DFT results

crystal	symmetry	case	theory	remark	result
reaction SiH$_4$* + Br* → SiH$_3$* + HBr* on Si/Ti-terminated C54-TiSi$_2$(131) (axes a < b < c)	-	-	optB88-vdW//rev-vdW-DF2	not checked against measurements	energy of reaction with all species adsorbed separately 1.19 eV
VN	P-6m2	dissolved Sn, rich limits set by the pure elements or spontaneous vacancies, ignoring other compounds	PBEsol on r2SCAN geometries	the same calculation in r2SCAN missed its lab check; this route is in doubt	activation energy for V-vacancy-mediated diffusion at equilibrium under V-rich conditions, referenced to the most stable site 6.96 eV; equilibrium E$_a$ for N-vacancy-assisted diffusion from the ground-state site, V-rich 7.25 eV; equilibrium E$_a$ for V-vacancy-assisted diffusion from the ground-state site, N-rich 4.20 eV; activation energy for N-vacancy-mediated diffusion at equilibrium under N-rich conditions, referenced to the most stable site 15.52 eV
NiSi	Pnma	N-O pair (N off-centre on a vacant Ni site and O off-centre on a vacant Ni site), MnP type structure, 96-site supercell, 2.45 Å apart, on lattice sites 2.65 Å apart, sharing 1 host neighbour, N beside 4 Si, O beside 3 Si	RPBE on rescaled r2SCAN geometries	not checked against measurements; may include binding to the vacancies beside the guests; the interaction reaches far, so further shells and periodic images may matter	binding energy E$_b$ (positive values indicate an attractive interaction) 1.590 eV
alpha-Al$_2$O$_3$	R-3c	substitutional Ca on the Al site neighboring substitutional Ca on the Al site ($\mathrm{Ca_{Al}}$–$\mathrm{Ca_{Al}}$), energetically preferred configuration in each charge state	HSE06	the pair may not be bound; not checked against measurements	lowest eigenvalue of the elastic dipole tensor in charge state -2, with the Fermi level at the VBM (positive for lattice expansion) 19.1 eV; middle eigenvalue of the elastic dipole tensor, charge state -2, E$_F$ at the valence band maximum (positive for lattice expansion) 51.3 eV; P$_{max}$(q = -2, E$_F$ = E$_{VBM}$), largest eigenvalue of the elastic dipole tensor (positive = expansion) 54.4 eV